[PBEsol+D3(BJ)] Br1 Cl5 Cs6 (Cmmm, No. 65), Se replacing Cl (site 2 of 3), Se doping level: 20% (remark: doubtful: the moment doesn't fit the electron count, so bands are partly filled on this k-mesh): net spin moment of the cell = 0.667 μB, largest spin moment on one atom = 0.547 μB
[PBE] Br2 Ca1, neutral vacancy on the Br sublattice in a sheet, 36-atom simulation cell: net spin moment of the cell = 1 μB, largest spin moment on one atom = 0.052 μB
[PBE+D3(BJ)] In2PAs (R3m), Pb substituting for In (next to 1 As and 3 P), 1 in 14 (remark: doubtful): net spin moment of the cell = 0.000 μB, largest spin moment on one atom = 0.000 μB
[PBEsol] beta-CaB₂H₈ (P4₂/m, No. 84), Zn replacing B, Zn doping level: 12.5%: net spin moment of the cell = 1 μB, largest spin moment on one atom = 0.117 μB
[PBEsol] ScInN2 (R-3m), Ti substituting for In, under +1.6% of biaxial strain in the (0001) plane ({111} on the underlying cubic axes), 25% Ti (remark: doubtful): net spin moment of the cell = 0.217 μB, largest spin moment on one atom = 0.107 μB
[r2SCAN+D3(BJ)] Cd3 S3 Se2 Zn2 (Cm, No. 8), neutral vacancy on the Cd sublattice (site 1 of 3), 30-atom simulation cell (remark: doubtful: the moment doesn't fit the electron count, so bands are partly filled on this k-mesh): net spin moment of the cell = 0.844 μB, largest spin moment on one atom = 0.121 μB
[r²SCAN] Hf3ZrO8 (Pmm2), neutral Hf vacancy (site 1 of 2), 24-atom cell: net spin moment of the cell = 4 μB, largest spin moment on one atom = 0.752 μB
[AM05] Mg1 O4 Se1 (Cmcm, No. 63), vanadium replacing Se, on 1 of 6 sublattice sites: net spin moment of the cell = 1 μB, largest spin moment on one atom = 0.193 μB
[PBEsol] ScGaAl2O6 (R3), neutral Al vacancy (site 1 of 2), 40-atom cell: net spin moment of the cell = 3.001 μB, largest spin moment on one atom = 0.263 μB
[PBEsol] C2 Cs2 Pd1 (P3̄m1, No. 164), Ga replacing C, on 1 of 12 sublattice sites: net spin moment of the cell = 1 μB, largest spin moment on one atom = 0.432 μB
[r²SCAN] pyrite-type HAlO₂, F replacing O, on 1 of 16 sublattice sites: net spin moment of the cell = 1 μB, largest spin moment on one atom = 0.119 μB
[r²SCAN] Ge3Si (P3m1), neutral Ge vacancy (site 6 of 9), 48-atom cell (remark: doubtful): net spin moment of the cell = 0.223 μB, largest spin moment on one atom = 0.065 μB
[PBE+D3(BJ)] anatase-type SnO₂, P replacing O, on 1 of 20 sublattice sites: net spin moment of the cell = 1 μB, largest spin moment on one atom = 0.385 μB
[PBE+D3(BJ)] SbSBr (Pnma), P substituting for S, 1 in 8 (remark: doubtful: the moment doesn't fit the electron count, so bands are partly filled on this k-mesh): net spin moment of the cell = 0.860 μB, largest spin moment on one atom = 0.128 μB
[PBE] F6 K1 Nb1 (P4₂/mcm, No. 132), Sn replacing Nb, on 1 of 4 sublattice sites: net spin moment of the cell = 1 μB, largest spin moment on one atom = 0.144 μB
[PBE] Cd1 O2 Zn1 (P3m1, No. 156), neutral vacancy on the Cd sublattice, 36-atom simulation cell: net spin moment of the cell = 1.908 μB, largest spin moment on one atom = 0.263 μB